Simulation summary

At the DFT (r2SCAN) level, BeAg2TiSe4 in I-42m shows a theoretical minimum direct band gap of 1.228 eV.